Within RPBE//rev-vdW-DF2, the reaction Si(CH3)3(N(C(CH3)(NCH3))(CH3))* → Si(CH3)2(N(C(CH3)(NCH3))(CH3))* + CH3* on Ni(111) (remark: the reactant is unbound in this method, so this means little) is found to have an activation barrier from the adsorbed reactant of 1.07 eV.

Interstitial Br diffusion in Mo3Si (trimolybdenum silicide) in Pm-3n was studied in r2SCAN+rVV10 + harmonic transition-state theory on rescaled r2SCAN geometries and vibrations (remark: not checked against measurements; the small cell strains the interstitial, raising its energy; the small cell strains the saddle, raising its energy; most of the impurity would be trapped at vacancies, so a measured diffusivity would be lower), where its log10 of the diffusivity in m²/s (100 °C) equals -8.6, its log10 of the diffusivity in m²/s (400 °C) equals -7.9, its log10 of the diffusivity in m²/s (800 °C) equals -7.6, its activation energy of diffusion (Arrhenius slope at 400 °C) equals 0.12 eV and its log10 of the diffusion prefactor D0 in m²/s (400 °C) equals -7.0.

the gas-phase abstraction Sc(Me-amd)Cp2 + H → Sc(CH3NC(CH3)NCH2)Cp2 + H2 (Me-amd: N,N'-dimethylacetamidinate) was studied in transition-state theory with Eckart tunneling on ωB97M-V//ωB97X-D3(BJ) (remark: not checked against measurements), where its log10 of the rate constant in cm³ molecule⁻¹ s⁻¹ (100 °C, high-pressure limit) equals -12.9, its log10 of the rate constant in cm³ molecule⁻¹ s⁻¹ (200 °C, high-pressure limit) equals -12.6, its log10 of the rate constant in cm³ molecule⁻¹ s⁻¹ (300 °C, high-pressure limit) equals -12.3 and its log10 of the rate constant in cm³ molecule⁻¹ s⁻¹ (400 °C, high-pressure limit) equals -12.1.

a single Pd dopant replacing a host atom 4.3 Å under the Rh(111) surface was studied in BEEF-vdW on rescaled rev-vdW-DF2 geometries (remark: the same calculation in rev-vdW-DF2 missed its lab check on pure metals), where its substitution energy (Pd taken from solid Pd, Rh returned to solid Rh) equals 0.33 eV.

a free-standing GeO2(101) thin film (rutile, P42/mnm, 10 cation layers) (clean slab) was studied in r2SCAN on r2SCAN+rVV10 geometries (remark: not checked against measurements), where its surface energy (mean of both faces) equals 1.8 J/m2, its energy relative to the bulk rutile (P42/mnm) phase equals 259.0 meV per cation and its magnitude of the difference between its faces' vacuum levels equals 0.01 eV.

Within r2SCAN, an Pt atom dissolved interstitially in amorphous Ru50Zr50 (inserted into the largest voids, then relaxed, average over sites) (remark: a learned potential made the glass) is found to have a Bader charge of Pt (at the easiest hop's saddle) of -1.52 e, a Bader volume of Pt (at the easiest hop's saddle) of 23.9 Å³, a magnetic moment of Pt (at the easiest hop's saddle) of 0 μB and a distance from Pt to its nearest atom (at the easiest hop's saddle) of 2.58 Å.

Within PBEsol ΔSCF on r2SCAN+rVV10 geometries, a surface O atom (bonded to O and 3 La; 2.7 Å below the adsorbate-free surface's top heavy atom) beside reacted XeF2 (split into Xe (with no bond to the surface) and 2 × F (on La)) on hydroxylated hexagonal La2O3(0001) (10.0 OH/nm²) (at a coverage of 0.83/nm²) (remark: its lab check passed, but had no case like this; one of several forms of this termination; the surface is metastable, as it has a lower form; other products may be lower; a little less sure, as it converged slowly) is found to have a core-level O 1s binding energy (from the vacuum level of the adsorbate-free surface, calibrated to one measured line) of 535.18 eV.

the gas-phase silylation Pt(CH3)2(cod) + Si2Cl6 → Pt(SiCl3)(CH3)(cod) + SiCl3CH3 (cod: 1,5-cyclooctadiene) was studied in ωB97M-V//ωB97X-D3(BJ) (remark: not checked against measurements; part of the path wasn't followed, so the barrier may be higher), where its transition-state enthalpy at 298 K (relative to the separated reactants, singlet path, step 1 of 2) equals 120.6 kJ/mol.

The reaction O-H* + O-SiMe2Cl* → (O)2SiMe2* + HCl (later ligand exchange; following O-H* + SiMe2Cl2 → O-SiMe2Cl* + HCl; the grafted Si is bonded to one O of the surface) on OH-covered a-SiO2 with 4.1 OH nm⁻² (1.45 nm² simulation cell) was studied in transition-state theory on RPBE//r2SCAN+rVV10 (remark: r2SCAN+rVV10 missed its lab check on barriers; one patch of a glass that a learned potential made), where its log10 of the rate constant of crossing the barrier in s⁻¹ (100 °C) equals -6.4, its log10 of the rate constant of crossing the barrier in s⁻¹ (200 °C) equals -2.6, its log10 of the rate constant of crossing the barrier in s⁻¹ (300 °C) equals -0.1 and its log10 of the rate constant of crossing the barrier in s⁻¹ (400 °C) equals 1.6.

the gas-phase abstraction by CH3 from the iridium dicarbonyl Ir(EtCp)(CO)2, yielding Ir(cyclo[C(CH2CH2)CHCHCHCH])(CO)2 and CH4 was studied in ωB97X-D3(BJ), where its activation entropy at 298 K and 1 bar (from separated reactants, doublet path) equals -145.1 J/(mol K) and its zero-point contribution to the activation enthalpy (from separated reactants, doublet path) equals -2.9 kJ/mol.

a single Mo adatom at an A step (with a square microfacet) of Os(0001) was studied in transition-state theory on r2SCAN+rVV10 (remark: this method missed its lab check on barriers), where its rate per path of hopping on the terrace (25 °C) equals 11 s⁻¹, its rate per path of hopping on the terrace (100 °C) equals 2200 s⁻¹, its rate per path of hopping on the terrace (250 °C) equals 940000 s⁻¹ and its rate per path of hopping on the terrace (400 °C) equals 2.7e+07 s⁻¹.

The reaction 1/2 F2(g) → F(surface) on copper (100) surface, bare before adsorption, with 23.7 × 10¹⁴ F atoms/cm² adsorbed (in-plane supercell area: 1.01 nm2) was studied in rev-vdW-DF2//r2SCAN+rVV10 (remark: r2SCAN+rVV10 missed its lab check; a rebuilt layer, which a real surface needn't reach), where its mean reaction energy (from zero up to this coverage) equals -2.51 eV and its mean reaction energy (from 15.8 per nm² up to this coverage) equals -2.29 eV.